Relaxed structures from a DFT study of the reaction NiCp(NO)* → Ni(Cp)* + NO* on Ni/Si-terminated NiSi(111) precovered with 4.3 I per nm²

They can include metastable forms and reference structures, such as a clean host or a free molecule. Learned potentials proposed many of the starting structures, and made any amorphous part.

A slab (I5Ni42Si48), relaxed in rev-vdW-DF2 with the first 51 atoms held:
95
Lattice="12.2077 0 0 -3.6401 9.4845 0 0 0 25" pbc="T T F"
Si 10.925 0.632 6
Si 5.643 3.794 6
Si 0.36 6.955 6
Ni 10.224 2.833 6.214
Ni 4.942 5.995 6.214
Ni -0.341 9.156 6.214
Si 5.426 0.475 6.349
Si 0.144 3.637 6.349
Si 7.069 6.798 6.349
Si 1.746 1.488 6.425
Si 8.671 4.65 6.425
Si 3.389 7.811 6.425
Ni 3.874 2.291 6.56
Ni -1.409 5.453 6.56
Ni 5.516 8.614 6.56
Si 8.455 1.331 6.774
Si 3.172 4.492 6.774
Si -2.11 7.654 6.774
Ni 6.365 2.25 7.511
Ni 1.083 5.412 7.511
Ni 8.008 8.573 7.511
Ni -0.119 1.743 7.78
Ni 6.806 4.905 7.78
Ni 1.523 8.066 7.78
Si 9.998 2.662 8.517
Si 4.716 5.824 8.517
Si -0.567 8.985 8.517
Ni 2.372 1.702 8.731
Ni 9.297 4.863 8.731
Ni 4.015 8.025 8.731
Si 6.102 0.357 8.942
Si 4.499 2.505 8.866
Si 0.82 3.518 8.942
Si -0.783 5.667 8.866
Si 7.745 6.68 8.942
Si 6.142 8.828 8.866
Ni 8.229 1.16 9.077
Ni 2.947 4.321 9.077
Ni -2.336 7.483 9.077
Si 0.603 0.2 9.291
Si 7.528 3.361 9.291
Si 2.246 6.522 9.291
Ni 10.721 1.119 10.028
Ni 5.438 4.28 10.028
Ni 0.156 7.441 10.028
Ni 4.236 0.612 10.296
Ni -1.046 3.773 10.296
Ni 5.879 6.934 10.296
Si 2.147 1.531 11.033
Si 9.072 4.692 11.033
Si 3.789 7.854 11.033
Ni 6.724 0.587 11.185
Ni 8.363 6.883 11.229
Ni 1.42 3.745 11.258
Si 8.861 1.373 11.413
Si 3.573 4.528 11.407
Si -0.128 5.56 11.404
Si -1.704 7.704 11.425
Si 5.178 2.391 11.459
Si 6.808 8.697 11.466
Ni -3.249 9.478 11.544
Ni 7.32 3.169 11.557
Ni 2.024 6.367 11.598
Si -0.328 2.209 11.784
Si 6.586 5.386 11.806
Si 1.347 8.572 11.794
Ni 4.468 6.326 12.571
Ni 9.687 3.116 12.735
Ni -0.833 9.443 12.745
Ni 3.285 2.612 12.798
Ni -1.995 5.814 12.831
Ni 4.918 8.974 12.825
Si 6.558 0.393 13.543
Si 1.245 3.398 13.625
Ni 0.467 5.644 13.587
Si 8.178 6.608 13.628
Ni 5.747 2.597 13.678
Ni 7.416 8.866 13.667
Si 0.902 0.31 13.895
Si 7.798 3.531 13.893
Ni -0.59 1.945 13.982
Si 4.194 4.358 14.02
Ni 6.317 5.169 14.017
Si 2.585 6.169 14
Ni 1.223 8.204 13.991
Si 9.501 1.104 14.137
Si -0.955 7.457 14.064
Si -1.116 4.189 14.248
Si 5.797 7.362 14.239
Si 4.189 1.02 14.292
I 2.392 7.493 16.265
I -2.04 7.865 16.386
I 8.557 1.162 16.51
I 3.839 1.603 16.707
I -1.146 4.116 16.733
